* Nb$_{4}$C$_{3}$Si (space group No. 194): PBE density of states within about 0.4 eV of the Fermi energy 0.404 states/eV per atom
* SnGeCSi$_{9}$ (space group No. 8): r²SCAN density of states within about 0.4 eV of the Fermi energy 0.099 states/eV per atom
* Hf$_{3}$CN$_{2}$ (space group No. 139), neutral O at an interstitial site (O$_{\mathrm{i}}$), 30-atom cell: r²SCAN+D3(BJ) density of states within about 0.4 eV of the Fermi energy 0.195 states/eV per atom
* Ta$_{3}$Nb$_{3}$As$_{2}$P$_{4}$ (space group No. 8): rev-vdW-DF2 density of states within about 0.4 eV of the Fermi energy 0.247 states/eV per atom
* NbWSe$_{4}$ (space group No. 187), neutral W vacancy (V$_{\mathrm{W}}$), 24-atom cell: r²SCAN density of states within about 0.4 eV of the Fermi energy 0.670 states/eV per atom
* NbW2S6, Cl substituting for S (next to 1 Nb and 2 W) in a sheet, 1 in 30: r²SCAN density of states within about 0.4 eV of the Fermi energy 0.271 states/eV per atom
* Ba$_{2}$TaSnO$_{6}$ (space group No. 123), neutral Ta antisite on the Sn site (Ta$_{\mathrm{Sn}}$), 40-atom cell: PBE density of states within about 0.4 eV of the Fermi energy 0.171 states/eV per atom
* Hf$_{2}$Zr$_{2}$N$_{3}$ (space group No. 160): PBE (remark: doubtful) density of states within about 0.4 eV of the Fermi energy 0.435 states/eV per atom
* In$_{2}$CO (space group No. 187), As substitutional on C (As$_{\mathrm{C}}$), 1 in 8: PBEsol density of states within about 0.4 eV of the Fermi energy 0.071 states/eV per atom
* TiMoP2 (space group Imm2), As substituting for P (next to 4 Mo and 2 Ti), 1 in 18: r²SCAN density of states within about 0.4 eV of the Fermi energy 0.280 states/eV per atom
* CuGaS$_{2}$ (copper gallium disulfide) (space group No. 31), As substitutional on S (As$_{\mathrm{S}}$) (next to 1 Cu and 3 Ga), 1 in 16: r²SCAN+D4 (remark: doubtful) density of states within about 0.4 eV of the Fermi energy 0.120 states/eV per atom
* TiNbSiGe (space group No. 8), neutral H at an interstitial site (H$_{\mathrm{i}}$), 32-atom cell: r²SCAN density of states within about 0.4 eV of the Fermi energy 0.443 states/eV per atom